Computed values

compound; case; functional; shortest Ir–N bond distance to the departing ligand in the reactant [Å]; longest Ir-N(leaving ligand) distance in the reactant geometry [Å]; total Mayer-Wiberg bond order to the leaving ligand; q_Bader(leaving ligand) in the reactant [e]; D_e to unrelaxed fragments [kJ mol⁻¹]
gas-phase reaction Ir(iPr-amd)(CO)2 → Ir(CO)2 + iPr-amd; iPr-amd: N,N'-diisopropylacetamidinato; PBE0-D3(BJ); 2.070; 2.076; 0.81; -0.38; 568